First-principles data

formula  symmetry  system  functional  shortest S-Ta distance [Å]  distance of S from the nearest ideal N site (a vacated one) [Å]
Ta2N (ditantalum nitride)  P-31m  S bound to the N vacancy, energetically most favorable N site, S adjacent to 6 Ta  DFT-r2SCAN  2.32  0.00